Formula & Symmetry & System & Functional & Remark & Result \\
\hline
LiAgNb₂O₆ & R3, #146 & +3.6% biaxial strain in the (0001) plane, other dimensions held & PBE & - & mean distance to the nearest neighbour 1.987 Å; shortest distance from O to its first shell of neighbours 1.900 Å; longest distance from O to its first shell of neighbours 1.919 Å \\
GeSi₄C₅ & R3m, #160 & - & PET-OMat-S (machine-learned potential) & - & elastic Debye temperature 1005 K \\
Al₂B₄N₅Sb & Cm, #8 & - & LDA & doubtful: the cells may differ in a second way, such as a distortion that only some of them made, so their differences needn't come from the stated change & volume 9.6 Å³ per atom \\
SrPd₂Sb₂ & I4/mmm, #139 & on the lattice of SrPd2As2 & r2SCAN & - & mean distance to the nearest neighbour 2.703 Å; mean distance from the Sb site to its 5 nearest neighbours 2.555 Å \\
BAlNSb & Pmm2, #25 & at 3 GPa & LDA & - & density of states within about 0.2 eV of the Fermi level 0.223 states/eV per atom; mean Fermi velocity 7.621 10⁵ m/s \\
ZrSn₃S₈ & R3̄m, #166 & +0.75% biaxial strain in the (0001) plane & PBE & - & volume 24.8 Å³ per atom \\
Ti₂Ta₂NbCo₅ & P4/mmm, #123 & -3% biaxial strain in the (110) plane & PET-OMAD-S (machine-learned potential) & - & energy relative to the unstrained cell 16.57 meV/atom; mean in-plane stress, positive in tension -6.893 GPa \\
LuAg₂GaO₄ & P1, #1 & - & PBE & - & hole mass (harmonic mean over directions) 1.923 m_e; energy relative to the C2/m order -9.149 meV/atom \\
BaLiTeF & P4/nmm, #129 & -2.4% biaxial strain in the (110) plane & PBE & - & calculated smallest direct gap 2.601 eV \\
2H-SiC & - & - & PBE & - & lowest optical phonon at the zone centre (negative if imaginary) 257.2 cm⁻¹ \\
α-MnTe & - & - & PBE & doubtful & density of states within about 0.2 eV of the Fermi level 0.137 states/eV per atom \\
SnSi4C5 & I-4m2 & - & BLYP & doubtful: it includes the strain energy of another functional's geometry & formation energy 0.06 eV per atom \\
CaHgH₃ & R3c, #161 & - & PET-MAD-S 1.6 (machine-learned potential) & without LO-TO splitting & highest zone-center phonon 1150 cm⁻¹ \\
Ge₅SnN₈ & R3̄m, #166 & - & PBEsol & - & electron effective mass 0.18 electron masses \\
Mg₂HfSiO₆ & R3, #146 & - & PBEsol+U & - & electron effective mass 0.52 electron masses \\
LaYGeI2 & R3m & - & GW (G₀W₀@PBE) & - & calculated smallest direct gap 0.786 eV \\